First-principles data

compound  space group  method  heat of formation [eV/atom]
Y5Ni3  No. 193  DFT (r2SCAN)  -0.20
Ba2SrY2Cu2PtO10  C2/m  DFT (r2SCAN)  -2.43